{"formula": "tetragonal WB", "xc": "PBE", "unit cell dimension a [angstrom]": 3.144, "c lattice constant [angstrom]": 17.00, "crystal density [g/cm3]": 15.39, "average nearest-neighbor distance ⟨dNN⟩ [angstrom]": 2.112, "minimum atomic pair distance r_min [angstrom]": 1.895, "observed": "a = 3.115, c = 16.92 Å (α-MoB type, tetragonal), density 15.3 g/cm³ (α, MoB type)"}
{"formula": "tetragonal LaTaO4(100) surface", "sg": "I-4m2", "case": "film thickness 8.0 Å", "xc": "r²SCAN", "electron affinity (EA) [eV]": 2.19}
{"formula": "Zn2Ni2TiSiO8", "sg": "Imm2", "xc": "PBE", "remark": "doubtful: it includes the strain energy of another functional's geometry", "E_f [eV/atom]": -1.77}
{"formula": "orthorhombic NiB", "sg": "Cmcm", "case": "point defect V_Ni (q = 0), 24-atom supercell, B-rich conditions", "xc": "PBEsol", "defect formation energy [eV]": 1.30}